| Compound | System | Theory | Remark | ¹⁷O quadrupolar coupling constant C_Q [MHz] |
|---|---|---|---|---|
| amorphous InGaZnO4 of low density (5.53 g/cm³) | O atom (bonded to 2 In and 1 Ga; 3.27 Å from the defect) at an O vacancy holding one H (charge -1; as H on metal; the missing O was bonded to 1 In, 1 Ga and 2 Zn; nearest metals Ga at 1.9 Å, Zn at 2.0 Å, In at 2.2 Å, Zn at 2.7 Å and Ga at 3.5 Å) | LAK on r2SCAN geometries | such values missed their lab check; a learned potential made the glass; it may ionize in a larger cell; metals trap two of the electrons, and in HSE06 such forms are almost never as stable as charge +1 | 4.24 |